DFT results

According to ωB97M-V/SMD//B3LYP-D4 with no outer waters, [PtBr(H₂O)₃]⁺ in aqueous solution (sq. planar, 2S + 1 = 1) has a Wiberg bond order from Pt to Br of 0.62, a lowest Wiberg bond order from Pt to water of 0.27 and a highest Wiberg bond order from Pt to water of 0.37.